Simulation summary

| formula | case | functional | remark | ionization potential (IP) [eV] |
|---|---|---|---|---|
| SnZnSSe | sheet | PW91 | doubtful | 5.0 |
| SnAsSe3 | 2D sheet | PBE | - | 5.1 |
| InSbSeTe2 | 2D sheet, biaxial strain ε∥ = +1% | HSEsol | doubtful | 6.0 |
| InGaSSe | 2D sheet | PBE | doubtful | 6.3 |
| SnSe (tin selenide) | 2D sheet, biaxial strain ε∥ = -0.75% | WC | - | 4.2 |
| BSb | 2D sheet, biaxial strain ε∥ = -1% | r²SCAN | - | 4.6 |
| BiInSb4Te9 | 2D sheet, biaxial strain ε∥ = +1.6% | HSE06@PBE | doubtful | 5.2 |
| SnSb2Te4 | 2D sheet, biaxial strain ε∥ = -1% | HSE06@PBE | - | 4.6 |
| SnO (tin oxide) | 2D sheet, biaxial strain ε∥ = +4% | LDA | - | 5.5 |
| GeSb2S4 | sheet, -1% biaxial strain in its plane | PBEsol | doubtful | 5.0 |
| AuCuO4Br2 | 2D sheet | PBEsol | - | 6.3 |
| Sn2ZrSe6 (tin zirconium selenide) | 2D sheet | PBEsol | - | 5.9 |
| SrPbPCl | 2D sheet | PBE+D3 | doubtful | 5.9 |
| TiSnS4 | sheet, +2% biaxial strain in its plane | PBE | - | 6.6 |
| ordered Sb2Se1.5Te1.5 | 2D sheet, biaxial strain ε∥ = +3% | PBEsol | - | 5.3 |
| MgZnAsCl | sheet, +1% biaxial strain in its plane | PBEsol+D3(BJ) | doubtful | 5.1 |
| Ba3SnO4 (barium tin oxide) | 2D sheet, uniaxially strained by -1% along a shortest lattice vector | HSE06@PBE | doubtful | 4.2 |
| H4MgCdO4 | sheet | LDA | - | 4.4 |
| SnSSe | 2D sheet, with the lattice vectors of PtSSe | LDA | - | 5.9 |
| ZrSSe | 2D sheet | LDA | - | 6.0 |
| ZrSnS4 (zirconium tin sulfide) | 2D sheet, +1% in-plane uniaxial strain perpendicular to the shortest lattice vector | HSE06 | - | 7.2 |
| BiSb3Se2Te4 | sheet | LDA | - | 5.4 |
| As | sheet | PBE+D4 | - | 4.1 |
| MoS2 (molybdenum sulfide) | 2D sheet | HSE06 | - | 6.3 |